{"formula": "m-ZrO2 (-101) slab in vacuum (P21/c, 8 cation layers)", "case": "with 3 NH3 taken up on each face per 35 Å² cell", "xc": "PBEsol on r2SCAN+rVV10 geometries", "remark": "not checked against measurements; some molecules are loosely bound and turn easily; sensitive to the arrangement of H", "abs(E_vac(top face) − E_vac(bottom face)) [eV]": 0.42}
{"formula": "m-HfO2 (011) slab in vacuum (P21/c, 8 cation layers)", "case": "with 3 HCl taken up on each face per 37 Å² cell", "xc": "LDA on r2SCAN+rVV10 geometries", "remark": "not checked against measurements; some molecules are loosely bound and turn easily; sensitive to the arrangement of H", "abs(E_vac(top face) − E_vac(bottom face)) [eV]": 0.00}
{"formula": "m-Hf0.5Zr0.5O2 (-101) slab in vacuum (P21/c, 8 cation layers)", "case": "Hf and Zr in alternate planes, with 1 HF taken up on each face per 35 Å² cell", "xc": "LDA on r2SCAN+rVV10 geometries", "remark": "not checked against measurements; sensitive to the arrangement of H", "abs(E_vac(top face) − E_vac(bottom face)) [eV]": 0.00}